First-principles data

Compound  System  Method  Remark  Result
amorphous multicomponent oxide with In, Ga and Zn cations in a mole ratio of 2:1:3  Zn atom (bonded to 4 O; 3.46 Å from the defect) at an O vacancy holding one H (charge +1; as H on metal; the missing O was bonded to 4 In; nearest metals In at 2.1 Å, In at 2.2 Å, In at 2.4 Å, In at 2.7 Å and Zn at 3.0 Å)  HSE06 on r2SCAN geometries  such values missed their lab check; a learned potential made the glass  ⁶⁷Zn NMR quadrupolar coupling parameter C_Q -27.2 MHz
amorphous GaZnO_x (Ga/Zn = 1/5)  Zn atom (bonded to 4 O; 3.44 Å from the defect) at interstitial H (charge -1; as H on metal; nearest metals Zn at 1.7 Å, Zn at 1.8 Å, Zn at 2.8 Å, Zn at 3.3 Å and Zn at 3.4 Å)  r²SCAN  such values missed their lab check; a learned potential made the glass; usually not the lowest form at this charge  ⁶⁷Zn NMR quadrupolar coupling parameter C_Q 29.3 MHz; ηQ 0.29
amorphous multicomponent oxide with In, Ga and Zn cations in a mole ratio of 5:1:6  Zn atom (bonded to 4 O; 2.24 Å from the defect) at an O vacancy (charge +2; the missing O was bonded to 1 In, 1 Ga and 2 Zn; nearest metals Zn at 1.9 Å, Zn at 2.2 Å, Ga at 2.4 Å, In at 2.6 Å and Zn at 3.1 Å)  r²SCAN  such values missed their lab check; a learned potential made the glass  ⁶⁷Zn NMR quadrupolar coupling parameter C_Q 44.3 MHz; ηQ 0.16
amorphous GaZnO_x (Ga/Zn = 1/2)  Zn atom (with a share of the trapped electrons; neighbours O at 1.90, 1.97 and 2.20 Å; nearest metal Zn at 2.37 Å; 2.38 Å from the defect) at interstitial H (charge -1; as a hydroxyl; nearest metals Zn at 2.4 Å, Zn at 2.4 Å, Ga at 2.5 Å, Zn at 2.9 Å and Zn at 3.1 Å)  HSE06 on r2SCAN geometries  such values missed their lab check; a learned potential made the glass; metals trap two of the electrons, and in HSE06 such forms are almost never as stable as charge +1; includes a lasting rearrangement of the glass  ⁶⁷Zn NMR quadrupolar coupling parameter C_Q 25.3 MHz; ηQ 0.84
amorphous InZnO_x (In/Zn = 1/2)  Zn atom (bonded to 5 O at 1.99 to 2.43 Å), defect-free, quenched sample 7  HSE06 on r2SCAN geometries  such values missed their lab check; a learned potential made the glass  ⁶⁷Zn NMR quadrupolar coupling parameter C_Q 19.1 MHz
amorphous InGaZnO4 of low density (5.24 g/cm³)  Zn atom (bonded to 4 O; 2.49 Å from the defect) at interstitial H (charge -1; as a hydroxyl; nearest metals Zn at 2.5 Å, Zn at 2.6 Å, In at 2.8 Å, Ga at 2.9 Å and Zn at 3.1 Å)  LAK on r2SCAN geometries  such values missed their lab check; a learned potential made the glass; the structure isn't a minimum in HSE06; metals trap two of the electrons, and in HSE06 such forms are almost never as stable as charge +1  ⁶⁷Zn NMR quadrupolar coupling parameter C_Q -23.5 MHz
amorphous multicomponent oxide with In, Ga and Zn cations in a mole ratio of 3:1:1  Zn atom (bonded to 4 O; 2.70 Å from the defect) at interstitial H (charge -1; as H on metal; nearest metals In at 1.9 Å, In at 2.0 Å, Zn at 2.7 Å, Ga at 2.9 Å and In at 3.4 Å)  r²SCAN  such values missed their lab check; a learned potential made the glass; usually not the lowest form at this charge  ⁶⁷Zn NMR quadrupolar coupling parameter C_Q 26.6 MHz; ηQ 0.80
amorphous multicomponent oxide with In, Ga and Zn cations in a mole ratio of 3:2:1  Zn atom (bonded to 5 O at 1.92 to 2.46 Å), defect-free, quenched sample 4  HSE06 on r2SCAN geometries  such values missed their lab check; a learned potential made the glass  ⁶⁷Zn NMR quadrupolar coupling parameter C_Q -28.4 MHz
amorphous GaZnO_x (Ga/Zn = 5/1)  Zn atom (bonded to 4 O; 3.07 Å from the defect) at interstitial H (charge -1; as H on metal; nearest metals Ga at 1.6 Å, Zn at 2.0 Å, Ga at 3.1 Å, Zn at 3.1 Å and Zn at 3.2 Å)  LAK on r2SCAN geometries  such values missed their lab check; a learned potential made the glass; usually not the lowest form at this charge; includes a lasting rearrangement of the glass  ⁶⁷Zn NMR quadrupolar coupling parameter C_Q 24.5 MHz
amorphous InZnO_x (In/Zn = 1/5)  Zn atom (bonded to 4 O at 1.92 to 2.02 Å) (the lower in coupling of 2 such), defect-free, quenched sample 5  r²SCAN  such values missed their lab check; a learned potential made the glass  ⁶⁷Zn NMR quadrupolar coupling parameter C_Q -17.8 MHz; ηQ 0.76
amorphous InZnO_x (In/Zn = 2/1)  Zn atom (bonded to 4 O; 3.78 Å from the defect) at an O vacancy holding one H (charge +1; as H on metal; the missing O was bonded to 3 In; nearest metals In at 1.7 Å, In at 2.0 Å, In at 3.3 Å, Zn at 3.5 Å and In at 3.6 Å)  LAK on r2SCAN geometries  such values missed their lab check; a learned potential made the glass; includes a lasting rearrangement of the glass  ⁶⁷Zn NMR quadrupolar coupling parameter C_Q 17.3 MHz
amorphous multicomponent oxide with In, Ga and Zn cations in a mole ratio of 1:4:1  Zn atom (bonded to 4 O and 1 H; to 5 O without the defect; 1.97 Å from the defect) at an O vacancy holding one H (charge -1; as H on metal; the missing O was bonded to 1 In, 1 Ga and 2 Zn; nearest metals Zn at 1.9 Å, Zn at 2.0 Å, Ga at 2.2 Å, In at 2.2 Å and Ga at 3.4 Å)  HSE06 on r2SCAN geometries  such values missed their lab check; a learned potential made the glass; metals trap two of the electrons, and in HSE06 such forms are almost never as stable as charge +1; includes a lasting rearrangement of the glass  ⁶⁷Zn NMR quadrupolar coupling parameter C_Q 17.1 MHz
amorphous multicomponent oxide with In, Ga and Zn cations in a mole ratio of 1:1:4  Zn atom (neighbours O at 1.94, 2.00 and 2.01 Å; H at 1.57 Å; nearest metal Zn at 2.85 Å; 1.57 Å from the defect) at an O vacancy with one H 3.6 Å away (charge -1; as H on metal; the missing O was bonded to 2 In and 2 Zn; the metals nearest to the vacant site are In at 1.8 Å, In at 2.1 Å, Zn at 2.3 Å, Zn at 2.4 Å and In at 3.5 Å)  HSE06 on r2SCAN geometries  such values missed their lab check; a learned potential made the glass; it may ionize in a larger cell; metals trap two of the electrons, and in HSE06 such forms are almost never as stable as charge +1  ⁶⁷Zn NMR quadrupolar coupling parameter C_Q -23.4 MHz; ηQ 0.14
amorphous GaZnO_x (Ga/Zn = 1/1)  Zn atom (with a share of the trapped electrons; neighbours O at 1.96, 2.01 and 2.13 Å; nearest metal Zn at 2.41 Å; 2.05 Å from the defect) at an O vacancy with one H 2.2 Å away (charge -1; as H on metal; the missing O was bonded to 1 Ga and 3 Zn; the metals nearest to the vacant site are Zn at 1.5 Å, Zn at 1.9 Å, Zn at 2.1 Å, Ga at 2.3 Å and Ga at 3.4 Å)  LAK on r2SCAN geometries  such values missed their lab check; a learned potential made the glass; the structure isn't a minimum in HSE06; metals trap two of the electrons  ⁶⁷Zn NMR quadrupolar coupling parameter C_Q -18.8 MHz; ηQ 0.70
amorphous InZnO_x (In/Zn = 5/1)  Zn atom (bonded to 4 O; 2.10 Å from the defect) at an O vacancy (charge +2; the missing O was bonded to 2 In and 1 Zn; nearest metals Zn at 2.1 Å, In at 2.5 Å, In at 2.5 Å, Zn at 2.6 Å and In at 3.4 Å)  LAK on r2SCAN geometries  such values missed their lab check; a learned potential made the glass  ⁶⁷Zn NMR quadrupolar coupling parameter C_Q 22.4 MHz
amorphous In-Zn oxide (In:Zn = 1:1)  Zn atom (with a share of the trapped electrons; neighbours O at 1.93, 2.03 and 2.15 Å; nearest metal In at 2.60 Å; 1.76 Å from the defect) at an O vacancy (charge 0; the missing O was bonded to 1 In and 2 Zn; nearest metals In at 1.2 Å, Zn at 1.8 Å, Zn at 1.8 Å, In at 3.4 Å and Zn at 3.5 Å)  LAK on r2SCAN geometries  such values missed their lab check; a learned potential made the glass  ⁶⁷Zn NMR quadrupolar coupling parameter C_Q -21.1 MHz; ηQ 0.80
amorphous In-Ga-Zn oxide (In:Ga:Zn = 1:3:6)  Zn atom (bonded to 4 O; 3.69 Å from the defect) at an O vacancy holding two H (charge +2; as one H on metal and a hydroxyl; the missing O was bonded to 4 Zn; nearest metals Zn at 1.8 Å, Zn at 2.1 Å, Zn at 2.7 Å, Zn at 2.9 Å and Ga at 3.5 Å)  LAK on r2SCAN geometries  such values missed their lab check; a learned potential made the glass  ⁶⁷Zn NMR quadrupolar coupling parameter C_Q 27.2 MHz
amorphous InZnO_x (In/Zn = 1/3)  Zn atom (bonded to 4 O at 1.94 to 1.99 Å), defect-free, quenched sample 6  HSE06 on r2SCAN geometries  such values missed their lab check; a learned potential made the glass  ⁶⁷Zn NMR quadrupolar coupling parameter C_Q -12.5 MHz
amorphous multicomponent oxide with In, Ga and Zn cations in a mole ratio of 1:2:1  Zn atom (bonded to 4 O; 3.41 Å from the defect) at an O vacancy holding two H (charge 0; as two H on metals; the missing O was bonded to 2 In, 1 Ga and 1 Zn; nearest metals Zn at 2.1 Å, In at 2.2 Å, Ga at 2.3 Å, In at 2.4 Å and In at 3.3 Å)  LAK on r2SCAN geometries  such values missed their lab check; a learned potential made the glass  ⁶⁷Zn NMR quadrupolar coupling parameter C_Q 15.7 MHz
amorphous GaZnO_x (Ga/Zn = 2/1)  Zn atom (bonded to 4 O; 3.35 Å from the defect) at interstitial H (charge -1; as a hydroxyl; nearest metals Ga at 2.5 Å, Ga at 2.5 Å, Ga at 2.6 Å, Ga at 3.0 Å and Ga at 3.1 Å)  LAK on r2SCAN geometries  such values missed their lab check; a learned potential made the glass; metals trap two of the electrons; includes a lasting rearrangement of the glass  ⁶⁷Zn NMR quadrupolar coupling parameter C_Q 17.3 MHz
amorphous multicomponent oxide with In, Ga and Zn cations in a mole ratio of 1:1:2  Zn atom (bonded to 4 O at 1.94 to 2.14 Å) (the lower in coupling of 2 such), defect-free, quenched sample 7  r²SCAN  such values missed their lab check; a learned potential made the glass  ⁶⁷Zn NMR quadrupolar coupling parameter C_Q -22.3 MHz; ηQ 0.29